Computed values

When Cu migration by the interstitial mechanism in alpha-quartz SiO2 in P3221 (path: the lowest for long-range travel along one line, charge +1) is calculated with GGA-PBEsol (remark: not checked against measurements), the lowest eigenvalue of the saddle-point elastic dipole tensor relative to the orientation-averaged ground state (positive for lattice expansion) is -1.1 eV, the second-largest eigenvalue of the migration dipole tensor P_sad − ⟨P_gs⟩, ground state averaged over its orientations, positive sign for dilation is 0.0 eV and the highest principal value of the activation elastic dipole tensor (saddle point minus orientation-averaged ground state, positive for expansion) is 1.6 eV.
When orthorhombic La3Sn4 in #63 (crystal structure from r²SCAN, cell edges a, b, c in order of increasing length) is calculated with r2SCAN+SOC, the mean Fermi velocity v_F is 4.06 ×10⁵ m/s.
When interstitial hydrogen close to the interface between pseudomorphic Al0.5Ga0.5N and GaN(0001) (within GaN at 5.3 Å from interface 1, formed by its Ga face (0001) and Al0.5Ga0.5N, bonding changes from 1 N at charge +1 to 3 Ga at charge -1) is calculated with TASK (remark: one site in one model; the same calculation in HSE06 missed its lab check), the U_eff = E(q+1) + E(q−1) − 2E(q) at q = 0 is -1.98 eV.
We ran r²SCAN on a Zn atom (bonded to 4 O; 2.85 Å from the defect) at an O vacancy (charge 0; the missing O was bonded to 1 In, 1 Ga and 1 Zn; nearest metals In at 1.5 Å, Zn at 1.7 Å, Ga at 2.7 Å, Zn at 2.9 Å and Zn at 3.5 Å) in low-density a-InGaZnO4 (ρ = 4.75 g/cm³) (remark: not checked against measurements; a learned potential made the glass; includes a lasting rearrangement of the glass; with the core hole its sign may differ) and found that its initial-state ΔBE(Zn 1s) vs. the Zn mean in the defect-free film is 0.09 eV and its Zn 1s binding energy shift in the initial-state approximation, relative to the same atom without the defect is 0.05 eV.
We ran r2SCAN+rVV10 on wurtzite AlN with In on 16.7% of the cation sites and Gd on 16.7% of the cation sites (stress-free, one quasi-random Al32In8Gd8N48 cell) and found that its static dielectric constant perpendicular to c at fixed strain is 9.97 and its static relative permittivity ε_r along c at constant strain is 11.81.
When MoCl5 adsorbed on a full inhibitor layer of butyl(dimethylamino)dimethylsilane (bound by SiMe2(nBu)(NMe2) → SiC8H20N* + ½ H2; 2.0 per nm²), less one molecule per cell, on clean Mo(110) (A = 1.54 nm², P = 10 Pa) is calculated with transition-state theory on rev-vdW-DF2//r2SCAN+rVV10 (remark: not checked against measurements; with estimated vibrations), the log10 of the equilibrium fractional coverage by the intact molecule at 400 °C, ignoring reactions is 0.0.
When BuPO3H2 adsorbed on bare Ru(0001) (coverage 0.63 per nm², intact) is calculated with vdW-DF2 (remark: the same calculation in r2SCAN+rVV10 missed its lab check), the energy of adsorption, negative when adsorption is favorable is -1.16 eV.
When EtSH adsorbed on bare TiN(111), ending in Ti (coverage 1.08 per nm², reacted: split into C2H2 (on Ti), S (on Ti) and 4 × H (on Ti), 3 C-H, 1 S-C and 1 S-H bonds opened) is calculated with rev-vdW-DF2 (remark: the same calculation in r2SCAN+rVV10 missed its lab check; other products may be lower), the adsorption energy with surface reaction, referenced to the gas-phase molecule (exothermic negative) is -10.19 eV.
We ran r2SCAN+rVV10 on a full inhibitor layer of butyltrihydroxysilane (bound by Si(nBu)(OH)3 → SiC4H11O3* + ½ H2) on clean W(110) (grafting density 5.4 molecules/nm², 1.48 nm² simulation cell) (remark: its electronic state is in doubt) and found that its diameter of the largest hole left once the weakest-bound molecule is removed is 0.2 Å.
When Rh(CO)4(a) → Rh(CO)3(a) + CO(a) on oxygen-precovered rhodium (111) at 4.0 O nm⁻² (cell cross-section 1.01 nm^2) is calculated with RPBE//rev-vdW-DF2 (remark: a ligand is bound by another atom than usual; the layer rearranges into a higher form than its reference, and a lower one may exist; the search may have missed a lower arrangement of the layer), the E_a from the adsorbed reactant is 0.08 eV.
When Fe on Al's site in alpha-Al2O3 in R-3c (charge -2, spin 3/2, about C3 symmetry, nucleus: Al with 6 O at 1.77 to 2.03 Å, 3.1 Å from the atom with the most spin, mean of 3 alike) is calculated with PBEsol on HSE06 geometries, the quadrupole coupling constant C_Q(²⁷Al) is -6.04 MHz and the net unpaired spin inside the atomic Voronoi polyhedron is -0.001 electrons.
When gaseous CH2FI (name: fluoroiodomethane) is calculated with ωB97X-D3(BJ), the distance from central C to ligand H is 1.088 Å, the carbon–fluorine distance is 1.366 Å, the carbon–iodine distance is 2.128 Å, the smallest ∠(F–C–H) is 109 deg, the ∠(F–C–H)_max is 110 deg and the angle F-C-I is 111 deg.
We ran harmonic transition-state theory on optB88-vdW//rev-vdW-DF2 on the TiSi(210) surface reaction CH3CHC* → CH2CHC* + H* (Si-terminated slab, cell edges b < c < a) (remark: the same calculation in rev-vdW-DF2 missed its lab check on barriers) and found that its log10 of the forward rate constant in s⁻¹ at 200 °C is 7.8, its log10 of the forward rate constant in s⁻¹ at 300 °C is 8.5, its log10 of the forward rate constant in s⁻¹ at 400 °C is 9.1 and its log10 of the site-normalized backward rate constant in s⁻¹ at unit coverages, 300 °C is 9.1.
We ran transition-state theory on rev-vdW-DF2//r2SCAN+rVV10 on the reaction Hf(OiPr)4 → Hf(OiPr)3* + OiPr* (Hf(OiPr)4 = tetraisopropoxohafnium) on bare Cu(111) (1.48 nm² cell, gas at 10 Pa) (remark: this method missed its lab check on sticking probabilities) and found that its common logarithm of the forward reaction rate coefficient (per second, from the adsorbed state) at 250 °C is 6.1.
When the band of the Si-H stretch of SiH bonded to three Si (2 modes per cell) at the reacting site after the step Cl* + H* → HCl(g) (at two bonded surface atoms (Ge-Cl and Ge-H)) on (110)-oriented silicon with hydrogen surface termination outside the reaction site (supercell cross-section 1.3 nm²) is calculated with rev-vdW-DF2 (remark: not checked against measurements; the product may have lower forms), the IR band intensity per simulation cell (electric field along the surface normal) is 25 km/mol.
When ZnO:In (P6₃mc) with [In] = 8.8×10²⁰ cm⁻³ (2.08% of Zn sites) (neutral dopants in a periodic supercell, undoped r2SCAN lattice parameters, without SOC) is calculated with LAK on r2SCAN geometries (remark: not checked against measurements), the dopant scattering strength for electrons 1.05 eV from the band edge at scattering vector 0.60 Å⁻¹, as rms matrix element times cell volume is 110 eV Å³.
When the reaction C5H7O2* + H2 → Hacac + H* at a full inhibitor layer of acetylacetone (enol) (bound by Hacac + NH2* → C5H7O2* + NH3; 3.4 per nm²) on a-Si3N4 slab terminated by NH2 (4.3 nm⁻²) and NH (4.3 nm⁻²) (A = 1.16 nm², P = 10 Pa) is calculated with transition-state theory on HSE06-D3(BJ)//r2SCAN+rVV10 (remark: r2SCAN+rVV10 missed its lab check on layers' densities and losses; its edge-sharing tetrahedra may be unusually reactive; one patch of a glass that a learned potential made; the slab has a lower form), the k_B T² d ln k_des/dT for the gaseous product at 250 °C is 0.56 eV and the common logarithm of k_des in s⁻¹ for the volatile product at 250 °C is 11.7.
We ran HSE06 ΔSCF on r2SCAN+rVV10 geometries on an O atom (in C6H18HfN3O3; bonded to H and O; donating an H bond to O) of the adsorbed product of the step O-Hf(NMe2)3* + O3 → O-Hf(NMe2)2(NMeCH2-OOOH)* (earlier: Hf(NMe2)4 binds at O-H and loses NMe2 as HNMe2) on (-111)-oriented monoclinic HfO2 after surface hydroxylation (2.3 × 10¹⁴ terminal and 2.3 × 10¹⁴ bridging OH groups/cm²) (coverage = 0.76/nm2) (remark: its lab check passed, but had no case like this; the product may have lower forms; less sure, as electrons probably drifted into a level that the hole pulls down) and found that its BE(O 1s) relative to E_vac of the surface prior to adsorption (single-line experimental calibration) is 538.81 eV and its binding energy offset of the oxygen 1s photoemission peak from the substrate's own peak is 3.61 eV.
We ran HSE on a Bi-on-Zn substitution in B4 OZn (energetically preferred configuration in each charge state) (remark: not checked against measurements) and found that its relaxation volume at charge +3, Fermi level at the top of the valence band is 23.2 Å³, its relaxation volume for q = +3, E_F at the CBM is 31.0 Å³, its strain derivative of the defect formation energy, dE_f/dε, for biaxial tension in the (001) plane, q = +3, E_F at the VBM is -315 meV/% and its rate of change of formation energy with axial tensile strain, stress applied along [100] only, charge +3, electron chemical potential at the valence band maximum is -89 meV/%.
When Ga,Nb-codoped polar orthorhombic ZrO2 (Pca2₁) with 6.25% Ga and 6.25% Nb on the cation sites (no applied stress, Zr28Ga2Nb2O64 quasirandom supercell (one configuration), homogeneous reversal via polar-spacer layer interchange) is calculated with HSE06 on r2SCAN+rVV10 geometries (remark: not checked against measurements; the band's highest image may be no saddle; may be too low, as this method's own top may lie elsewhere; another path to the same state is lower), the polarization switching barrier is 17.8 meV per formula unit.
When CH2NH2(ads) → CHNH2(ads) + H(ads) on Si-terminated C54-phase TiSi2(111) is calculated with r2SCAN+rVV10//rev-vdW-DF2 (remark: the same calculation in rev-vdW-DF2 missed its lab check), the E_a from the adsorbed reactant is 1.06 eV.
When a regular Si-Si bond with added O near the interface of nitrided SiO2 on Si(001) (located in Si, interface 1 at a distance of 1.2 Å) is calculated with HSE (remark: one site in one model; not checked against measurements), the energy required to remove the O atom to a free neutral atom at fixed defect charge 0 is 7.02 eV, the energy gained on binding a free oxygen atom when the Fermi level lies at the valence band maximum of silicon is 7.02 eV, the O detachment energy to a free atom (electron chemical potential at Si midgap, positive if bound) is 7.02 eV and the O binding energy with respect to the isolated atom, Fermi energy at the conduction-band edge of Si (positive if binding is favourable) is 7.02 eV.
When SiIN(C(CH3)(NCH3))(CH3)(a) fragmentation to SiN(C(CH3)(NCH3))(CH3)(a) + I(a) on (111)-oriented CoSi2 with a terminating layer of Si is calculated with harmonic transition-state theory on RPBE//rev-vdW-DF2, the log10 of the forward rate constant in s⁻¹ at 200 °C is 5.5, the log10 of the forward rate constant in s⁻¹ at 300 °C is 6.8, the log10 of the forward rate constant in s⁻¹ at 400 °C is 7.7 and the log10 of the site-normalized backward rate constant in s⁻¹ at unit coverages, 300 °C is 0.3.
When the gas-phase dissociative electron attachment e⁻ + PtMe3(OH) → PtMe3⁻ + OH is calculated with ωB97M-V//ωB97X-D3(BJ) (remark: not checked against measurements), the reaction threshold energy from thermochemistry at 0 K is 1.06 eV.